Compound  Space group  Theory  Result
Sc8Co2In  C2/m  DFT-r2SCAN  In 5p electron count per atom (filled states) 3.1; In 5p-band center vs. E_F (occupied states) -1.85 eV
YSc3Cu4 intermetallic  No. 123  DFT-r2SCAN  Y 4d electron count per atom (filled states) 2.5; Y 4d-band center vs. E_F (occupied states) -2.09 eV; Sc 3d electron count per atom (filled states) 1.9; Sc 3d-band center vs. E_F (occupied states) -1.83 eV; Cu 3d electron count per atom (filled states) 9.7; Cu 3d-band center vs. E_F (occupied states) -3.30 eV